First-principles data

Calculations on a C atom (bonded to 3 H and C; 1.9 Å above the adsorbate-free surface's top heavy atom) of intact adsorbed AlEt3 on bare monoclinic HfO2(001) (coverage 0.95 per nm²) with r2SCAN+rVV10 (remark: the surface is metastable, as it has a lower form; at best metastable, as a reacted form is lower) yield a min. C-H bond distance of 1.09 Å, a d_max(C–H) of 1.12 Å and an interatomic distance between bonded C atoms of 1.53 Å.
Calculations on an O atom (bonded to 2 In and 1 Zn at 2.02 to 2.12 Å) in amorphous In-Ga-Zn-O (In:Ga:Zn = 10:1:1) (quenched structure 6, no defects) with r2SCAN (remark: such values missed their lab check; a learned potential made the glass) yield a ¹⁷O quadrupolar coupling constant C_Q of 2.77 MHz and a quadrupole asymmetry parameter η of 0.45.
Calculations on a Zn atom (bonded to 4 O at 1.98 to 2.22 Å; 2.5 Å from the defect's centre; 1.2 Å into the amorphous Al2O3 from the interface) at N on O's site with added H (charge +5; spin moment 1 μB; 1.1 Å into the amorphous InGaZn4O7 from the interface) in a stack of amorphous Al2O3 on amorphous InGaZn4O7 with r2SCAN ΔSCF on HSE06 geometries (remark: atoms' shifts narrowly missed their lab check; one small model of the interface; the mean of any spin-split line; includes a wider rearrangement of the stack; atoms move off their sites) yield a Zn 2p core-level shift relative to the same atom in the defect-free structure of 2.08 eV.
With r2SCAN, we obtain for an O atom (bonded to 2 Ga and 1 Zn; 3.10 Å from the defect) (the lower in shift of 2 such) at an O vacancy (charge 0; the missing O was bonded to 1 Ga and 3 Zn; nearest metals Zn at 1.4 Å, Zn at 1.8 Å, Zn at 2.1 Å, Ga at 2.2 Å and Ga at 3.5 Å) in amorphous Ga-Zn mixed oxide with a molar Ga-to-Zn ratio of 1:1 (remark: not checked against measurements; a learned potential made the glass; with the core hole its sign may differ) an O 1s XPS binding energy shift (initial-state approximation) referenced to the mean of all O sites in the defect-free film of -0.20 eV and an initial-state chemical shift of the O 1s XPS binding energy from the same atom's defect-free value of -0.07 eV.
Calculations on Ir replacing Si (Ir(Si)) in alpha-quartz SiO2 in P3221, no. 154 (charge -1, spin 1, about C2 symmetry, nucleus: Ir with 4 O at 1.94 to 1.95 Å, part of the defect and with the most spin) with DD-PBE0 on HSE06 geometries (remark: transition-metal guests' couplings missed their lab check; the orbital term is left out, and may be large; the isotropic part lacks core polarization) yield an anisotropic ¹⁹³Ir hyperfine constant b (A∥ = a + 2b) of 7.52 MHz.
With transition-state theory on HSE06-D3(BJ)//r2SCAN+rVV10 with a ωB97M-V cluster correction, we obtain for the etch step (*N)2(*NH)SiF + COF2(g) → (*N)2SiF2 + *NH(COF) (COF2 breaking the Si-N back bond (to *NH)) on F/NH-terminated β-Si3N4(0001) (6.0 F/nm², 6.0 NH/nm²) (in-plane cell area of 1.50 nm²) (remark: r2SCAN+rVV10 missed its lab check on barriers) a decadic logarithm of the barrier-crossing frequency per vacant site in s⁻¹ from the gas at 1 Torr and 25 °C of -43.0, a decadic logarithm of the barrier-crossing frequency per vacant site in s⁻¹ from the gas at 1 Torr and 250 °C of -24.6, a decadic logarithm of the barrier-crossing frequency per vacant site in s⁻¹ from the gas at 1 Torr and 600 °C of -14.7, a log10 of the forward rate constant (s⁻¹) at 25 °C, starting from the adsorbed reactant of -36.5, a log10 of the forward rate constant (s⁻¹) at 250 °C, starting from the adsorbed reactant of -16.5 and a log10 of the forward rate constant (s⁻¹) at 600 °C, starting from the adsorbed reactant of -5.9.
With BEEF-vdW on rev-vdW-DF2 geometries, we obtain for an ordered monolayer of the amine C8H19N (R-NH2 → RNH2*, R = octyl) on pristine (10-10) face of AlN (molecular coverage 4.32 nm⁻², 2 per periodic cell) (remark: not checked against measurements; protons moved, so the layer isn't quite the equation's product) a ΔE_rxn per molecule (vs uncoated surface + gas, negative if favourable) of -2.70 eV.
With r2SCAN+rVV10, we obtain for Al on 1L 1T-PtSe2 (one adsorbed atom) (remark: this method missed its lab check on barriers; may depend on the cell and k-mesh) an E_a for hopping along the fast-diffusion direction of 0.325 eV.
With RPBE + transition-state theory with a kT/h prefactor, we obtain for a silicon dangling bond with three carbon back bonds near the interface between SiO2 and the polar surfaces of 4H-SiC (0.8 Å into the 4H-SiC from interface 1, the Si face, (0001), of 4H-SiC against SiO2, total charge 0, reaction: Si-H → bare Si + H on a nearby anion) (remark: one path at one site in one model; the same calculation in HSE06 missed its lab check) a common logarithm of the forward rate coefficient in s⁻¹, with zero-point correction, at 125 °C of -21.7 and a common logarithm of the forward rate coefficient in s⁻¹, with zero-point correction, at 400 °C of -7.3.
With HSE06//r2SCAN+rVV10, we obtain for the removal of one surface atom as H2O(g) on initially bare tetragonal SrTiO3(001), SrO-ended, after adsorbing 5.0 HBr per nm² (1.21 nm² cell) (remark: not checked against measurements; a rebuilt layer, which a real surface needn't reach; an upper bound) a removal energy at the easiest site found, with any ligands taken from the surface of 1.64 eV.
With TASK on r2SCAN geometries, we obtain for AlSb (F-43m) with Mg on 1.56% of the Al sites (2.7×10²⁰ cm⁻³) (periodic array of neutral dopants, at the undoped r2SCAN+rVV10 lattice, no spin-orbit coupling) (remark: not checked against measurements) a computed undoped host band gap of 2.083 eV.
Calculations on nitrogen on the oxygen site with added fluorine near the interface of a-SiO2 on a-InGaZnO4 (at a depth of 1.3 Å in amorphous InGaZnO4 from interface 1) with HISS (remark: one site in one model; includes a wider rearrangement of the stack; its depth differs with its charge; not checked against measurements) yield a F binding energy at fixed charge state q = 0 (free-atom reference, positive = bound) of 3.15 eV.